DFT results

polar-oriented Al$_{0.25}$Ga$_{0.75}$N with SiO$_{2}$ overlayers, N atom (bonded to 1 Al at 1.81 Å and 3 Ga at 1.92 to 2.02 Å; 2.0 Å from the defect's centre; 1.5 Å into the Al0.25Ga0.75N from the interface at the metal face (0001) of Al0.25Ga0.75N) at a Ga dangling bond (backed by three N) (charge 0; spin moment 1 μB; 0.5 Å into the Al0.25Ga0.75N from the interface at the metal face (0001) of Al0.25Ga0.75N) in a stack
functional: PBEsol ΔSCF on HSE06 geometries
remark: atoms' shifts narrowly missed their lab check; one small model of the interface
N 1s binding energy shift due to initial-state effects, relative to the line averaged over the Al$_{0.25}$Ga$_{0.75}$N interior before the defect is introduced: -0.34 eV
screening contribution to the N 1s core-level shift, referenced to the average inside the Al$_{0.25}$Ga$_{0.75}$N without the defect: 0.03 eV

α-Al$_{2}$O$_{3}$(0001) hydroxylated to 15.3 bridging OH/nm², reaction O-H* + (O)2SiCl2* → (O)3SiCl* + HCl (later ligand exchange; following O-H* + SiCl4 → O-SiCl3* + HCl and then O-H* + O-SiCl3* → (O)2SiCl2* + HCl; the grafted Si is bonded to two O of the surface), 1.37 nm² surface cell
functional: r2SCAN+rVV10
zero-point correction to the reaction barrier: -0.03 eV
ΔZPE of the reaction to the separated products: -0.16 eV

post-reaction complex of the silylation Al(CH$_{3}$)$_{2}$Cl + Si$_{2}$Cl$_{6}$ → Al(SiCl$_{3}$)(CH$_{3}$)Cl + SiCl$_{3}$CH$_{3}$ in the gas phase, spin multiplicity 1
functional: ωB97M-V//ωB97X-D3(BJ)
remark: not checked against measurements
relative enthalpy at 298 K (vs. separated reactants): -69.0 kJ/mol

amorphous phase of In-Ga-Zn-O with 2:3:1 cation stoichiometry, O atom (bonded to 2 In and 1 Ga at 1.87 to 2.11 Å), melt-quench model no. 6, without defects
functional: r2SCAN meta-GGA
remark: such values missed their lab check; a learned potential made the glass
¹⁷O quadrupole coupling constant (C_Q): 4.35 MHz
quadrupolar asymmetry: 0.57

In-Zn-O in the amorphous phase (In:Zn at. ratio 2:1), 12 O atoms (those within 4 Å of the defect) at an O vacancy holding one H (charge -1; as H on metal; the missing O was bonded to 2 In and 2 Zn; nearest metals Zn at 2.1 Å, Zn at 2.2 Å, In at 2.5 Å, In at 2.5 Å and In at 3.2 Å)
functional: r2SCAN meta-GGA
remark: not checked against measurements; a learned potential made the glass; the structure isn't a minimum in HSE06; it may ionize in a larger cell; metals trap two of the electrons, and in HSE06 such forms are almost never as stable as charge +1; includes a lasting rearrangement of the glass; without the cell's charged background, about 0.2 eV higher per unit of positive charge
average O 1s XPS binding-energy shift (initial-state approximation, referenced to the same atoms without the defect): 0.04 eV

a-GeO$_{2}$, reaction Ge-O + NH3 → Ge-NH2 + H-O of one molecule with one Ge-O bond, a single 1.76 Å bond, picked for its low product energy, between the attacked Ge (bound to 4 O) and the leaving O (bound to 2 Ge, bond angle 142°)
functional: PBE0-D3(BJ) on r2SCAN+rVV10 geometries
remark: barely checked against measurements; a learned potential made the glass; probably about 0.2 eV too low, to judge by coupled cluster on molecules
transition-state energy relative to the gas-phase molecule and pristine glass: 0.02 eV
transition-state energy above the molecule's lowest state beside the bond: 0.55 eV

hexagonal HfB$_{2}$ (space group #191), vacancy-mediated migration of Mn, on the Hf sublattice, in a pair with one Hf vacancy
functional: PBEsol on r2SCAN geometries
remark: not checked against measurements; activation energies built on it missed their lab check
in-plane migration barrier, (001) plane: 5.40 eV
upper bound on the migration barrier for three-dimensional diffusion: 8.84 eV
maximum saddle-point energy of the dopant-moving jumps, with the lowest dopant–vacancy pair as zero: 2.68 eV

bilayer of GaSe-type Ga2SSe (S-Ga-Ga-Se from the bottom) on ZrS2 in AbC BccB stacking, atomic planes listed from the bottom, A/B/C for anions, layers strained to share one in-plane unit cell
functional: rev-vdW-DF2
remark: not checked against measurements
VB edge position relative to E$_{vac}$ on the upper side: -6.002 eV
energy of the conduction band bottom with the top-side vacuum level set to zero: -5.191 eV

cubic MgO (space group #225), F$_\text{O}$-F$_\text{O}$ complex, charge 0, atom: Mg with 5 O at 2.07 to 2.14 Å and 1 F at 2.09 Å, 2.1 Å from the defect
functional: PBEsol ΔSCF on r2SCAN geometries
remark: such values missed their lab check, which had only other elements; the frozen core may make Mg's shifts 10 to 20% too large; less sure, as charge may have moved towards the hole
Mg 2p binding energy shift with respect to the pristine bulk: 0.10 eV

a single Au adatom on Cu(110) under 3% of biaxial compression
functional: r2SCAN+rVV10
remark: this method missed its lab check on metal adatoms
E$_{b}$ of the adatom relative to the free atom (negative = bound): -4.006 eV

the reaction NH3* → NH2* + H* on Mo(321) precovered with 14.4 NH per nm², 1.11 nm² cell
functional: rev-vdW-DF2
remark: this method missed its lab check on clean surfaces' barriers; the search may have missed a lower arrangement of the layer; any barrier to entering the layer is left out
transition-state energy relative to the gas-phase reactant: -0.24 eV

zinc-blende ZnS (space group F-43m), Ni migration by the interstitial mechanism, path: the lowest for long-range travel, charge 0
functional: r2SCAN meta-GGA
remark: not checked against measurements
energy barrier to migration with the cell volume changed hydrostatically by -1.5%: 0.702 eV
energy barrier to migration with the cell volume changed hydrostatically by +1.5%: 0.695 eV
migration energy at -2% biaxial strain in the (001) plane for the most favorable orientation: 0.693 eV
migration energy at +2% biaxial strain in the (001) plane for the most favorable orientation: 0.680 eV
migration energy at -1% strain under uniaxial stress along [110], most favorable orientation: 0.685 eV
migration energy at +1% strain under uniaxial stress along [110], most favorable orientation: 0.686 eV